formula, space group, system, method, remark, result, expt.
ordered Mg0.5Zn0.5TiO3, "R3, rhombohedral", -, rigid-ion Morse (force field), -, volume 10 Å³/atom, -
rocksalt PbTe, -, "(001) surface, thickness t = 19.3 Å", r²SCAN, -, ionization energy 4.7 eV, PbTe (Fm-3m): ionisation energy = 5 eV (photoemission threshold)
BaIn4, I4/mmm, "neutral In interstitial, 25-atom cell", PBEsol, -, largest shift of a host atom 1.115 Å, -
GaSe, -, 2D slab, PBEsol, -, ionization energy 5.8 eV, -
TiNbAl6, "P4/mmm, tetragonal", "Zn_Al center (next to 8 Al and 4 Nb), 1 out of 24", rev-vdW-DF2, -, density of states within about 0.4 eV of the Fermi level 0.365 states/eV per atom, -
Ge5C, P3m1, -, r²SCAN, -, lattice constant a 3.780 Å; lattice constant c 9.320 Å; density 5.402 g/cm³; mean distance to the nearest neighbour 2.226 Å; shortest distance between two atoms 1.991 Å, -
Al, Fm-3m, "(111) surface, 6.9 Å film", r²SCAN, -, surface energy 0.9 J/m2, Al (Fm-3m): mean surface energy = 0.98 J/m² (solid-vapor surface)
FeCoNi2, "Pmmm, orthorhombic", "(110) surface, thickness t = 8.0 Å", r²SCAN, -, work function 5.0 eV, -
B3 ZnO, -, "neutral O_i center, 32-atom supercell", PBEsol, -, largest shift of a host atom 0.706 Å, -
GeGaSbTe4, "R3m, rhombohedral", "2D slab, 1-layer slab", rev-vdW-DF2, -, energy of formation -0.1 eV/atom, -
GeSn2N4, "Pm, monoclinic", -, PBE, -, energy of formation 0.3 eV/atom, -
ordered Ga0.5Al0.5P0.5Sb0.5, "R3m, rhombohedral", "(11-20) surface, thickness t = 8.2 Å", HSE06@PBE, -, ionization energy 5.3 eV, -
In2GaAsP2, "Cc, monoclinic", -, PBEsol, -, hole mass (harmonic mean over directions) 0.097 m_e; shear modulus (Hill average) 35.49 GPa; Young's modulus (Hill average) 90.63 GPa; highest zone-centre vibration of the computed cell 347.6 cm⁻¹; energy of mixing from Ga3AsP2 and In3AsP2 in the Cc structure 9.885 meV/atom; Poisson's ratio (Hill average) 0.277, -
ordered Ge0.4375Si0.5625, "P3m1, trigonal", "P_Si center (site 4 of 9), 1 out of 27", PBE, -, lattice constant a 3.944 Å; lattice constant c 25.92 Å; mean distance from the doped site to its 4 nearest neighbours 2.399 Å; change in volume per atom -0.205 %, -
CuAu-ordered GaAs0.5P0.5, "P-4m2, tetragonal", -, LDA, -, bulk modulus 81 GPa, -
Sc2GaN3, "I4/mmm, tetragonal", -, LDA, -, theoretical smallest direct gap 0.369 eV, -
ordered Zr0.5Ti0.5C, "P4/mmm, tetragonal", "(110) surface, thickness t = 4.5 Å", PBE, -, work function 3.3 eV, -
Th2GaH4, "I4/mcm, tetragonal", "Sn_Ga center, 1 out of 6", r²SCAN, -, lattice constant a 7.585 Å; lattice constant c 6.541 Å; mean distance from the doped site to its 18 nearest neighbours 3.211 Å; change in volume per atom 1.064 %, -
Ga4Al2P5As, "Cm, monoclinic", -, PBEsol, -, bulk modulus 83 GPa, -
RuPdSi4, "R-3m, rhombohedral", "Ge_Si center (10-fold site), 1 out of 16", PBE, -, substitution energy 0.4 eV, -
SnGeN2, Ima2, "(010) surface, 3.8 Å film", PBEsol, -, mean distance to the nearest neighbour 1.881 Å; distance between the film's outermost nuclei 2.222 Å; shortest distance between two atoms 1.750 Å, -
CdHgZnTe3, "P3m1, trigonal", "neutral v_Hg center, 24-atom supercell", PBEsol, "doubtful: the moment doesn't fit the electron count, so bands are partly filled on this k-mesh", net spin moment of the cell 0.641 μB; largest spin moment on one atom 0.051 μB, -
Ta2NbC3, "Immm, orthorhombic", -, LDA, -, theoretical band gap 0.0 eV, -
zincblende GaN, "F-43m, cubic", "(110) surface, thickness t = 11.3 Å", PBE, -, electron affinity 4.3 eV, GaN (P63mc): electron affinity = 4.1 eV